Calculated properties

Q: What does HSE06 ΔSCF on r2SCAN geometries give for Mg on Hf's site next to a vacancy of O in monoclinic HfO2 (space group P21/c) (charge 0, on the O site with 3 Hf at 2.04 to 2.14 Å, atom: O with 2 Hf at 2.01 to 2.09 Å and 1 Mg at 2.05 Å, 2.1 Å from the defect) (remark: such values missed their lab check)?
A: The O 1s BE shift referenced to the same crystallographic site in the pristine host is -0.60 eV and the O 1s core-level shift with respect to the site-averaged pristine bulk value is -0.86 eV.

Task: estimate the HSE06 on r2SCAN geometries result for an H atom (neighbours Zn at 1.62 Å (which has 3 O), Zn at 1.69 Å (3 O); nearest O at 2.41 and 2.56 Å) at an O vacancy holding one H (charge -1; as H on metal; the missing O was bonded to 1 Ga and 2 Zn; nearest metals Ga at 1.5 Å, Zn at 1.7 Å, Zn at 1.8 Å, Zn at 2.7 Å and Ga at 3.3 Å) in a-In–Ga–Zn–O with cation ratio In:Ga:Zn = 1:3:6 (remark: such values missed their lab check, which had only other elements; a learned potential made the glass; metals trap two of the electrons, and in HSE06 such forms are almost never as stable as charge +1).
Answer: NQCC C_Q for ²H 0.078 MHz and quadrupolar asymmetry parameter ηQ 0.29

Q: What does LAK on r2SCAN geometries give for a Zn atom (bonded to 4 O; 3.51 Å from the defect) at an O vacancy holding two H (charge 0; as two H on metals; the missing O was bonded to 4 In; nearest metals In at 2.3 Å, In at 2.6 Å, In at 2.6 Å, In at 2.8 Å and Zn at 3.0 Å) in amorphous ternary oxide containing indium and zinc in a mole ratio of 1 to 2 (remark: such values missed their lab check; a learned potential made the glass)?
A: The ⁶⁷Zn quadrupole coupling constant (C_Q) is 33.0 MHz.

Task: estimate the r²SCAN result for an Ge atom occupying an W site in amorphous W₂N (mean over sites) (remark: a learned potential made the glass).
Answer: net Bader charge of Ge -0.43 e, Bader volume of Ge 15.6 Å3, on-site magnetic moment of Ge 0.0 μB and shortest Ge–X distance (X = any atom) 2.51 Å

Task: estimate the vdW-DF2 result for Sn(NMe2)4 adsorbed on bare cubic TaN(100), distorted (coverage 0.65 per nm², reacted: split into SnC6H18N3 (on Ta) and C2H6N (on Ta), 1 Sn-N bond opened) (remark: the same calculation in r2SCAN+rVV10 missed its lab check; the thin slab distorts; the surface is metastable, as it has a lower form; other products may be lower).
Answer: reaction energy for chemisorption from the gas, with reaction at the surface (negative = exothermic) -5.25 eV

Task: estimate the HSE06 on r2SCAN geometries result for a recoiling O atom in MgO (space group Fm-3m) (bonded to 6 Mg, 184-atom cell at 0 K, kicked along [0.2 -0.44 1], 26° from pointing at a bonded neighbour, on a line that passes 0.8 Å from the Mg atom 4.6 Å ahead, one trajectory after a recoil of 42.8 eV) (remark: not checked against measurements).
Answer: E_stored (relaxed defect configuration) 9.68 eV

Q: What does ωB97M-V//ωB97X-D3(BJ) give for gaseous Ir(CO)(PH3)⁻ (anion of: carbonyl(phosphine)iridium)?
A: The multiplicity of the most stable spin state is 1.

Q: What does PBE0-D3(BJ) give for the gas-phase reaction Mo(nPr)Cl5 → MoCl5 + nPr?
A: The enthalpy of bond dissociation at 298 K is 57.6 kJ mol⁻¹ and the entropy of reaction at 298 K and 1 bar is 203 J/(mol K).